{"compound": "reaction Ru(C2H5)Cp(CO)2* → Ru(C2H5)Cp(CO)* + CO* on Ru(0001)", "method": "r2SCAN+rVV10//rev-vdW-DF2", "remark": "this method puts whole depositions too far uphill", "reaction energy with each species adsorbed separately [eV]": -0.67}
{"compound": "clean molybdenum (110) surface", "system": "reaction MoO2Cl2 → MoOCl2* + O* at a full inhibitor layer of hexafluoroacetylacetone (enol) (bound by Hhfac → C5HO2F6* + ½ H2; 2.6 per nm²), 1.54 nm² cell", "method": "r2SCAN+rVV10", "remark": "not checked against measurements; other bonds change too; the inhibitors move aside, over an unknown barrier", "reaction energy with the products still adsorbed, referenced to the separated reactants [eV]": -2.35}